First-principles data

We ran DFT (r2SCAN) on TaCaN2 [No. 166] and found that its magnetization M is 0.00 μB/atom.